Simulation summary

HSE06 gives a Se-for-Te substitution (Se_Te) (site 2 of 2) in La₆GeTe₃S₂ (space group C2/m, monoclinic) (1 in every 9 substituted) an electronic DOS in a window of about ±0.4 eV centered on the Fermi energy of 0.364 states/eV per atom.
LDA gives a Pb-for-Al substitution (Pb_Al) in InAlTe₃ (space group R3m, rhombohedral) (1 in every 7 substituted) (remark: doubtful: the result may have an error that comes from the set-up or the analysis) an electronic DOS in a window of about ±0.4 eV centered on the Fermi energy of 0.349 states/eV per atom.